Calculated properties

At the hybrid DFT (HSE06) level, the (V_{Ga}–Si_{Ga}) defect complex in gallium phosphide (charge -1, spin 1/2, about C1 symmetry, nucleus: P with 4 Ga at 2.36 to 2.38 Å, 3.84 Å from the atom with the most spin, the lower in isotropic coupling's size of 2 such) (remark: the isotropic part lacks core polarization) shows an isotropic hfcc a(³¹P) of 38.7 MHz and an anisotropic part of the ³¹P hyperfine tensor, (A∥ − a_iso)/2 of 16.6 MHz.